Calculated properties

When Ag substituting for Zn in BaZnSn2 (C2/c) (1 in 8) is calculated with r²SCAN+D3(BJ), the substitution energy is 0.03 eV.